DFT results

atomic Br adsorbed on Si-terminated hexagonal MoSi2(10-11) | r²SCAN+rVV10//rev-vdW-DF2 (remark: the same calculation in rev-vdW-DF2 missed its lab check; the surface itself rearranges) | adsorption energy E_ads (negative = bound): -3.28 eV | formation energy relative to HBr(g) and H2(g): -1.59 eV
gaseous OsO2F⁻, singlet, anion of: fluorodioxoosmium | ωB97X-D3(BJ) | Os–O distance (center to ligand): 1.701 Å | R_Os–F: 1.944 Å | fluorine–osmium–oxygen angle: 113 ° | bond angle ∠(O–Os–O): 134 °